DFT results

- trigonal As2O6Sr (P-31m): DD-RSH-CAM calculated fundamental gap at the DD-RSH-CAM level 7.69 eV